crystal & space group & case & functional & atomic volume [Å³ per atom] \\
\hline
In2GaAlP4 & P3m1 & at 8 GPa & r2SCAN & 21 \\
tetragonal Mo$_{3}$Ta$_{2}$Ti & P4/mmm, #123 & - & optPBE-vdW & 17 \\